DFT results

low-cristobalite SiO2(101) (single-silanol coverage: 4.9 nm⁻²), band of the wag of CH2 bonded to two C (mixed with the twist of CH2 bonded to C and N; rock of CH2 bonded to C and N; the lower in wavenumber of 2 such; one mode per cell) at the reacting site after the step O-H* + SiMe3(NC4H8) → O-SiMe2(NC4H8)* + CH4, lateral cell size 1.6 nm² / PBEsol (remark: such values missed their lab check in r2SCAN+rVV10; the product may have lower forms) / harmonic wavenumber 1217 cm-1
bare α-Al2O3(0001), band of the Al-O stretch of O bonded to three Al and Hf (mixed with the Hf-O stretch of O bonded to Al and Hf; symmetric Hf-O stretch of O bonded to three Al and Hf; one mode per cell) at the reacting site after the step HfCl3* → HfCl2* + Cl* (earlier: HfCl4 dissociates at its bond to Cl), 1.4 nm² cell / r2SCAN+rVV10 (remark: such values missed their lab check in r2SCAN+rVV10; other bonds also changed, which the equation doesn't show; the product may have lower forms) / harmonic wavenumber 758 cm-1
β-Si3N4 (space group P63/m), Al on Si's site next to a vacancy of N, charge -1, Cs symmetry, local vibrational mode: the 2nd highest of 2, mostly of atoms other than the defect's Al, in a phonon gap / r2SCAN (remark: its lab check passed, but had no case like this) / harmonic wavenumber 825 cm-1 / harmonic wavenumber (¹⁵N in place of ¹⁴N at an N 1.88 Å from the defect's Al) 810 cm-1
monoclinic HfO2, substitutional tin on the hafnium site paired with substitutional sulfur on the oxygen site, charge +4, at a 3-fold site of O, C1 symmetry, local vibrational mode: the highest of 2, mainly a stretch of O-S / HSE06 at r2SCAN's lattice (remark: its lab check passed, but had no case like this) / harmonic wavenumber 1019 cm-1
Si(100)-(2×1) surface made up of H–Si–Si–NH2 dimers with all NH2 groups on one side of the row, band of the wag of NH2 bonded to Si (3 modes per cell) at the reacting site before the step N-H* + SiMe3(NMe2) → N-SiMe3* + HNMe2, lateral cell size 1.2 nm² / rev-vdW-DF2 / harmonic wavenumber (intensity-weighted mean) 525 cm-1
cubic Y2O3, substitutional aluminum on the yttrium site, charge -1, C1 but nearly C2 symmetry, local vibrational mode: the only one found about its light atoms, mostly of atoms other than the defect's Al / RPBE at r2SCAN's lattice (remark: its lab check passed, but had no case like this; may lie within the host's longitudinal optical band) / harmonic wavenumber 622 cm-1
clean Ru(0001) surface, band of the skeletal bend at C bonded to O and W (mixed with the skeletal bend at W bonded to four C and four Ru; the higher in wavenumber of 2 such; 2 modes per cell) at the reacting site after the step W(CO)5* → W(CO)4* + CO* (earlier: W(CO)6 dissociates at its bond to CO), lateral cell size 1.0 nm² / PBEsol (remark: such values missed their lab check in r2SCAN+rVV10; the product may have lower forms) / harmonic wavenumber (intensity-weighted mean) 492 cm-1
a-InGaZnO4 surface at a coverage of 6.9 OH/nm², band of the bend of OH bonded to Ga and In (one mode per cell) at the reacting site after the step O-H* + Si2Cl6 → O-Si(SiCl3)Cl2* + HCl (SiCl3 = trichlorosilyl), lateral cell size 1.2 nm² / PBEsol (remark: such values missed their lab check in r2SCAN+rVV10; one small patch, and a learned potential made the glass; the product may have lower forms) / harmonic wavenumber 961 cm-1